Simulation summary

r²SCAN predicts that a substitutional Cu impurity at the Al site (Cu_Al) in α-aluminum oxide [R3̄c, rhombohedral] (charge-neutral, N↑ − N↓ = 2) has a Cu off-centering distance d_off of 0.01 Å.

HSE06 on r²SCAN geometries predicts that an O atom (bonded to 3 Ga; 3.45 Å from the defect) at interstitial H (charge -1; as H on metal; nearest metals Ga at 1.5 Å, Ga at 3.0 Å, Ga at 3.1 Å, Ga at 3.1 Å and Ga at 3.2 Å) in Ga₂O₃ in the amorphous phase (remark: such values missed their lab check; a learned potential made the glass; usually not the lowest form at this charge) has a ¹⁷O quadrupole coupling C_Q (eQV_zz/h) of 6.63 MHz.

HSE06 (partly with r²SCAN force constants) + T-matrix and Boltzmann transport gives a substitutional As impurity at the N site (As_N) in aluminum nitride (AlN) (orientation-averaged, defect charge +2, spin moment 2 μ_B, neglecting scattering by free electrons and holes) (remark: the same calculation in r2SCAN missed its lab check on dopants that give free carriers; the defect's scattering is probably a little low; leaves out scattering by the defect's spin or reorientation; rough, as its electronic state depends on the k-points) a κ_lat(300 K) at a defect concentration of 1×10¹⁷ cm⁻³ of 336 W/(m K), a 300 K lattice thermal conductivity at a defect density of 1E18 cm-3 of 309 W/(m K), a lattice thermal conductivity κ_l (300 K, 1e19 defects/cm³) of 214 W/(m K) and a phononic thermal conductivity at 300 K with 1 × 10²⁰ defects per cubic centimeter of 81.1 W/(m K).

DD-RSH-CAM gives Si on Hf's site in HfO2 [Pca21] (remark: this charge state isn't settled) a shortest Si–O separation, defect charge +4 of 1.68 Å, a Si off-site displacement, q = +4 of 0.73 Å, a shortest Si–O separation, defect charge +2 of 1.71 Å, a Si off-site displacement, q = +2 of 0.37 Å, a shortest Si–O separation, defect charge +1 of 1.78 Å and a Si off-site displacement, q = +1 of 0.43 Å.

r²SCAN+rVV10 predicts that a surface Zr atom (bonded to 6 O; 1.1 Å below the surface's top heavy atom; one of 4 alike) of clean monoclinic ZrO₂(001) slab (remark: the surface is metastable, as it has a lower form) has a Zr-O bond length (min) of 1.99 Å and a longest Zr–O bond of 2.54 Å.

dielectric-dependent range-separated hybrid r²SCAN predicts that W_S in free-standing monolayer 2H-WS₂ under 2% biaxial tensile strain (remark: such values missed their lab check) has an E(+/0) - E_VBM of 0.87 eV, an E_CBM - E(+/0) of 1.55 eV, a vacuum-aligned ε(+1/0) of -5.45 eV, an E(0/−) - E_VBM of 1.96 eV, an E_CBM - E(0/−) of 0.46 eV and a vacuum-aligned ε(0/-1) of -4.36 eV.

LAK ΔSCF on r²SCAN geometries predicts that an O atom (neighbours Zn at 1.90 Å (which has 4 O), Zn at 1.92 Å (4 O), Zn at 1.93 Å (4 O), In at 2.25 Å (5 O); 2.66 Å from the defect) at interstitial H (charge -1; as H on metal; nearest metals In at 1.8 Å, Ga at 2.2 Å, Zn at 2.3 Å, In at 3.1 Å and In at 3.3 Å) in amorphous mixed oxide of indium, gallium and zinc in the atomic proportions 3:1:2 (remark: not checked against measurements; a learned potential made the glass; usually not the lowest form at this charge; without the cell's charged background, about 0.2 eV higher per unit of positive charge) has an O 1s core-level shift (CLS) from the mean O binding energy in the pristine film of -0.29 eV.

RPBE//r²SCAN+rVV10 predicts that initially bare TiN(100), after adsorbing 8.4 H per nm² (0.71 nm² cell) (remark: a rebuilt layer, which a real surface needn't reach) has a work function of 3.26 eV and a ΔWF vs. unmodified surface of 0.62 eV.